Calculated properties

Compound & Case & Theory & Remark & Result \\
\hline
monoclinic zirconia & Bi substituting for Zr, charge 0, spin 1/2, about C1 symmetry, nucleus: Bi with 7 O at 2.13 to 2.43 Å, part of the defect and with the most spin & PBEsol on HSE06 geometries & this charge is never the stable one & site spin magnetisation (Voronoi-cell integration) 0.201 electrons \\
water-solvated [Ce(C$_{2}$O$_{4}$)$_{2}$(H$_{2}$O)$_{5}$] complex & capped square antiprismatic, singlet, ligand bound by 4 carboxyl O; ligand, in any protonation state: oxalate & ωB97M-V/SMD//B3LYP-D4 with no outer waters & - & orbital energy of the HOMO -10.020 eV; E$_{LUMO}$ (possibly a diffuse state) -2.213 eV; continuum solvation energy -423.1 kJ mol⁻¹; electric dipole moment (μ) 30.00 D \\